Calculated properties

MgZrPd2 (Fm-3m), (1 1 0) face, 9.2 Å slab by DFT-PBEsol => computed VBM–CBM gap 0.00 eV
Fr3Ag3Sb2 (R-3m) by DFT-PBEsol => C33 35.51 GPa, C44 7.53 GPa, Poisson's ratio (Voigt–Reuss–Hill average) 0.343, longitudinal sound velocity v_l (polycrystalline) 1.954 km/s, v_t (polycrystal) 0.955 km/s, Debye temperature Θ_D from the average sound velocity 95.80 K
chalcopyrite AgInSe2, Nb on the In site, 1 in every 8 substituted by PET-OMat-S (machine-learned potential) => substitution energy E_sub 0.86 eV
Sn2HfF8 (C2/m) by rVV10 => atomic volume 17.1 A^3/atom
zircon-type ScVO4, Se on the vanadium site, 1 in every 6 substituted by DFT-HSE06 (remark: doubtful: it includes the strain energy of another functional's geometry) => substitution energy E_sub 8.48 eV
Ti2ZnAl (P4/mmm), neutral C interstitial, 32-atom cell, from the pure elements by DFT-HSE06 (remark: doubtful: it includes the strain energy of another functional's geometry) => E_form -0.96 eV
Sc2Ti2CBi2, (001) thin film, ≈15-Å-thick layer with the outermost Sc substituted by Lu, indices in the ordered crystal's lattice basis by BLYP => N(E) within ~0.2 eV of E_F 0.724 states/eV per atom
AgSe2NbO7 (Cmcm), Sb on the Se site, 1 in every 8 substituted by r²SCAN+rVV10 (remark: doubtful: it includes the strain energy of another functional's geometry) => substitution energy E_sub -0.87 eV